SnSSe in Pmn21, sheet, 1 layer; PBE+D3(BJ) (remark: doubtful); mean electron effective mass: 0.34 m_e
monoclinic ordered In0.25Al0.5Ga0.25As0.5Sb0.5 in Pm, #6; mBJ; calculated band gap: 0.8 eV
monoclinic YLuTa2O8 in P2, #3, Ti substituting for Ta (Ti_Ta) (site 2 of 2), 1 of 4 replaced; r2SCAN; lattice constant a: 5.070 Å; lattice constant b: 5.404 Å; lattice constant c: 5.280 Å; mean distance from the doped site to its 6 nearest neighbours: 2.029 Å; change in volume per atom: -1.180 %
chalcopyrite copper indium ditelluride; rSCAN; calculated band gap: 0.4 eV; vs measured: band gap = 0.96 eV (chalcopyrite, 300 K)
monoclinic ordered ZnSn0.75Ge0.25O3 in Cm, #8; rigid-ion Morse (force field) (remark: doubtful: the cell and its end members may not have kept one structure); energy of mixing from ZnGeO3 and ZnSnO3 in the Ibam structure: 6.152 meV/atom
orthorhombic B3P2N in Cmc21, #36; PBE; mean electronic relative permittivity: 8.518; long-wavelength refractive index (mean over directions): 2.918
(11-20) rhombohedral CoPtSi4 surface in R-3m, #166, thickness t = 7.8 Å; PBE; work function: 5.0 eV
tetragonal Ni2MnGa in I4/mmm, #139; PBEsol; lattice constant a: 3.729 Å; lattice constant c: 6.670 Å; density: 8.666 g/cm³; mean distance to the nearest neighbour: 2.502 Å; shortest distance between two atoms: 2.502 Å; vs measured: a = 3.852, c = 6.58 Å (non-modulated tetragonal martensite); Ni2MnGa (Fm-3m): density = 8.13 g/cm³ (single crystal)